First-principles data

Within PET-OMAD-S (machine-learned potential), Zn$_2$CuMo (P4/mmm) is found to have an average volume per atom of 13.3 Å³ per atom. Zr$_4$N (Pm-3m) was studied in DFT-PBEsol, where its ν$_H$ equals 0.275, its speed of sound (longitudinal, polycrystalline) equals 5.987 km s⁻¹, its aggregate shear-wave velocity V$_S$ equals 3.337 km s⁻¹ and its Debye temperature Θ$_D$ from the average sound velocity equals 419.3 K. NiCoV$_{10}$ (C2/m) was studied in BEEF-vdW, where its E$_{form}$ equals -0.07 eV/atom. Within MACE-MPA-0 (machine-learned potential), TlK$_2$CsCl$_4$ (P2/m) ((001) biaxial strain, ε = +1.6%) is found to have a strain energy E$_s$ of 1.533 meV per atom and a mean in-plane normal stress in the tension-positive convention of 0.425 GPa.